Computed values

With r2SCAN meta-GGA, we obtain for the O interstitial in In2NZr6 in Fm-3m an E_bind (single O interstitial) of 5.98 eV, a partial atomic volume of a single added O atom of 0.3 Å³ and a ΔM_tot of the cell on adding one O atom of -7.96 μB.
With r2SCAN meta-GGA, we obtain for Pt3Si in Pnma a formation energy per atom of -0.53 eV atom⁻¹. In the lab, Pt3Si (phase not stated) shows a formation enthalpy of -211 kJ/mol (298 K).